With r²SCAN, we obtain for Ca5Pd24Ag3 (Cmm2, #35) a bulk elastic modulus of 126 GPa. Calculations on Y11Ta4TcO28 (P1, #1) with r²SCAN yield a bulk elastic modulus of 161 GPa. Calculations on TeO2 (I41/a, #88) with GGA-PBEsol yield a bulk elastic modulus of 38 GPa. Experiment gives TeO2 (tetragonal, P41212) a bulk modulus of 43.73 GPa (298 K, adiabatic, Hill average from single-crystal constants, ultrasonic pulse). Calculations on Ir4GaAl3 (P4/mmm, #123) with r²SCAN yield a bulk elastic modulus of 252 GPa.